DFT results

At the MACE-MPA-0 (machine-learned potential) level, Ga2In2TeS3Se2 in P1 (remark: without LO-TO splitting) shows an ω_max(Γ) of 347 1/cm.